At the ωB97M-V//ωB97X-D3(BJ) level, the gas-phase dissociative ionization e⁻ + Zn(SMe) → Zn⁺ + SMe + 2 e⁻ (remark: not checked against measurements) shows a thermochemical threshold at 0 K of 10.34 eV. At the ωB97M-V//ωB97X-D3(BJ) level, the reaction SF2Cl(g) + e⁻ → SF2⁺(g) + Cl(g) + 2e⁻ (remark: not checked against measurements) shows a thermochemical threshold at 0 K of 11.05 eV. According to ωB97M-V//ωB97X-D3(BJ), the reaction SiClBr2(g) + e⁻ → SiBr2⁺(g) + Cl(g) + 2e⁻ (remark: not checked against measurements) has a thermochemical threshold at 0 K of 12.03 eV. At the r2SCAN-D4//ωB97X-D3(BJ) level, the gas-phase ion-pair formation e⁻ + YCl3(NHMe2) → YCl2(NHMe2)⁺ + Cl⁻ + e⁻ (remark: not checked against measurements) shows a thermochemical threshold at 0 K of 7.53 eV. According to r2SCAN-D4//ωB97X-D3(BJ), the gas-phase dissociative ionization e⁻ + IrF3(NH2) → IrF2(NH2)⁺ + F + 2 e⁻ (remark: not checked against measurements) has a thermochemical threshold at 0 K of 12.72 eV. According to r2SCAN-D4//ωB97X-D3(BJ), gas-phase negative ion formation via e⁻ + WH4 → WH3 + H⁻ (remark: not checked against measurements) has a thermochemical threshold at 0 K of 2.27 eV. At the B2GP-PLYP-D3(BJ)//ωB97X-D3(BJ) level, the gas-phase dissociative electron attachment e⁻ + GeMe2Br2 → GeMe2Br + Br⁻ (remark: not checked against measurements) shows a thermochemical threshold at 0 K of 0.41 eV. At the ωB97M-V//ωB97X-D3(BJ) level, the gas-phase dissociative electron attachment e⁻ + MnCpF → MnCp + F⁻ (remark: not checked against measurements) shows a thermochemical threshold at 0 K of 2.23 eV. At the r2SCAN-D4//ωB97X-D3(BJ) level, the gas-phase dissociative electron attachment e⁻ + Ga(iPr)3 → Ga(iPr)2⁻ + iPr (remark: not checked against measurements) shows a thermochemical threshold at 0 K of 1.42 eV. According to CCSD(T)//ωB97X-D3(BJ), the gas-phase dissociative ionization e⁻ + ZnH2 → ZnH + H⁺ + 2 e⁻ (remark: not checked against measurements) has a thermochemical threshold at 0 K of 16.98 eV. At the B2GP-PLYP-D3(BJ)//ωB97X-D3(BJ) level, the gas-phase ion-pair formation e⁻ + RuFCl3 → RuFCl2⁺ + Cl⁻ + e⁻ (remark: not checked against measurements; a ground state's spin is unsure) shows a thermochemical threshold at 0 K of 8.59 eV. According to B2GP-PLYP-D3(BJ)//ωB97X-D3(BJ), the gas-phase ion-pair formation e⁻ + La(iPrCp)3 → La(iPrCp)2⁺ (rearranged) + iPrCp⁻ + e⁻ (remark: not checked against measurements) has a thermochemical threshold at 0 K of 6.84 eV. According to ωB97M-V//ωB97X-D3(BJ), the gas-phase dissociative electron attachment e⁻ + SeMeBr → SeBr + CH3⁻ (remark: not checked against measurements) has a thermochemical threshold at 0 K of 2.49 eV. At the PBE0-D3(BJ)//ωB97X-D3(BJ) level, the gas-phase dissociative ionization e⁻ + SnMe3(NHMe) → SnMe3⁺ + NHMe + 2 e⁻ (remark: not checked against measurements) shows a thermochemical threshold at 0 K of 9.12 eV. At the r2SCAN-D4//ωB97X-D3(BJ) level, gas-phase negative ion formation via e⁻ + HfCl(NH3) → Hf(NH3) + Cl⁻ (remark: not checked against measurements) shows a thermochemical threshold at 0 K of 2.02 eV. At the B2GP-PLYP-D3(BJ)//ωB97X-D3(BJ) level, the gas-phase dissociative ionization e⁻ + InMe(O2CH) → InMe + O2CH⁺ (rearranged) + 2 e⁻ (remark: not checked against measurements) shows a thermochemical threshold at 0 K of 10.46 eV. According to CCSD(T)//ωB97X-D3(BJ), dissociative ionization of gaseous FeH2(CO)2 by electron impact to give FeH2(CO) + CO⁺ + 2 e⁻ (remark: not checked against measurements; some of this molecule's thresholds have a large triples correction; a ground state's spin is unsure) has a thermochemical threshold at 0 K of 15.42 eV. According to PBE0-D3(BJ)//ωB97X-D3(BJ), the electron-induced loss of a singly charged oxygen cation from gas-phase IrOF leaving neutral IrF and 2 free electrons (remark: not checked against measurements; includes a large, rough spin-orbit shift) has a thermochemical threshold at 0 K of 19.46 eV. At the CCSD(T)//ωB97X-D3(BJ) level, gas-phase negative ion formation via e⁻ + CoHCl2 → CoCl2 + H⁻ (remark: not checked against measurements; spin-contaminated) shows a thermochemical threshold at 0 K of 0.52 eV. At the CCSD(T)//ωB97X-D3(BJ) level, the gas-phase dissociative electron attachment e⁻ + CH2NMe2 → NMe2⁻ + CH2 (parent molecule: dimethylaminomethyl radical) (remark: not checked against measurements) shows a thermochemical threshold at 0 K of 3.57 eV. At the ωB97M-V//ωB97X-D3(BJ) level, the gas-phase dissociative ionization e⁻ + SiBr2 → SiBr + Br⁺ + 2 e⁻ (remark: not checked against measurements) shows a thermochemical threshold at 0 K of 15.41 eV. At the B2GP-PLYP-D3(BJ)//ωB97X-D3(BJ) level, the gas-phase dissociative electron attachment e⁻ + ReO3F → ReO2F + O⁻ (remark: not checked against measurements) shows a thermochemical threshold at 0 K of 4.74 eV. At the B2GP-PLYP-D3(BJ)//ωB97X-D3(BJ) level, the reaction SiH(NSi2H6)(g) + e⁻ → Si(NSi2H6)⁺(g) + H(g) + 2e⁻ (remark: not checked against measurements) shows a thermochemical threshold at 0 K of 9.36 eV. At the B2GP-PLYP-D3(BJ)//ωB97X-D3(BJ) level, the gas-phase ion-pair formation e⁻ + Ni(acac)2 → Ni(acac)⁺ + acac⁻ + e⁻ (acac: acetylacetonato) (remark: not checked against measurements; a ground state's spin is unsure) shows a thermochemical threshold at 0 K of 8.15 eV. At the CCSD(T)//ωB97X-D3(BJ) level, dissociative electron capture by AlCl2(NC4H8) in the gas phase giving AlCl2 + NC4H8⁻ (ligand: pyrrolidino) (remark: not checked against measurements) shows a thermochemical threshold at 0 K of 3.43 eV. According to B2GP-PLYP-D3(BJ)//ωB97X-D3(BJ), the gas-phase DEA channel CHF2CF2 + e⁻ → CHF2⁻ + CF2 (parent molecule: 1,1,2,2-tetrafluoroethyl radical) (remark: not checked against measurements) has a thermochemical threshold at 0 K of 1.74 eV. At the PBE0-D3(BJ)//ωB97X-D3(BJ) level, the gas-phase dissociative electron attachment e⁻ + Zn(OH)(hfac) → Zn(hfac) + OH⁻ (hfac: hexafluoroacetylacetonato) (remark: not checked against measurements) shows a thermochemical threshold at 0 K of 2.38 eV. According to PBE0-D3(BJ)//ωB97X-D3(BJ), the gas-phase ion-pair formation e⁻ + Hf(NMe2)2(OH)2 → Hf(NMe2)(OH)2⁺ + NMe2⁻ + e⁻ (remark: not checked against measurements) has a thermochemical threshold at 0 K of 9.37 eV. At the CCSD(T)//ωB97X-D3(BJ) level, the gas-phase DEA channel SiCl2(C2H4) + e⁻ → SiCl2⁻ + C2H4 (remark: not checked against measurements) shows a thermochemical threshold at 0 K of -0.23 eV. At the r2SCAN-D4//ωB97X-D3(BJ) level, the gas-phase ion-pair formation e⁻ + IrCp(C2Me2) → IrCp⁻ + MeC≡CMe⁺ + e⁻ (C2Me2: 2-butyne) (remark: not checked against measurements) shows a thermochemical threshold at 0 K of 12.25 eV. According to PBE0-D3(BJ)//ωB97X-D3(BJ), the gas-phase dissociative ionization e⁻ + Si(NHSiMe3) → Si⁺ + NHSiMe3 + 2 e⁻ (remark: not checked against measurements) has a thermochemical threshold at 0 K of 12.75 eV. According to ωB97M-V//ωB97X-D3(BJ), the gas-phase dissociative electron attachment e⁻ + InMe(dmae) → In(dmae) + CH3⁻ (dmae: 2-dimethylaminoethoxo) (remark: not checked against measurements) has a thermochemical threshold at 0 K of 0.75 eV.